Simulation summary

Compound & Symmetry & Case & Functional & Result \\
\hline
Bi3SnIn10Ni12 & #160 & (0001) surface plane, slab: large & learned potential, on a structure that it relaxed and DFT didn't & MLIP adsorption energy of C (MLIP-relaxed structure, no DFT relaxation) 3.41 eV; CH3 adsorption energy from a machine learning potential (structure relaxed with that potential, not DFT) 0.69 eV; adsorption energy difference (C minus CH3) from a machine-learning interatomic potential at its own optimized geometry without DFT reoptimization 2.72 eV \\
L21 GaFeCo2 & - & (110) surface plane, slab: large & learned potential, on a structure that it relaxed and DFT didn't & MLIP adsorption energy of C (MLIP-relaxed structure, no DFT relaxation) 1.71 eV; MLIP adsorption energy of O (MLIP-relaxed structure, no DFT relaxation) -0.34 eV; MLIP-predicted adsorption energy difference (C minus O) at the MLIP-optimized geometry without DFT reoptimization 2.05 eV \\
Pd16Hf5ScSi7 & #123 & (100) surface plane & learned potential, on a structure that it relaxed and DFT didn't & MLIP adsorption energy of C (MLIP-relaxed structure, no DFT relaxation) 1.11 eV \\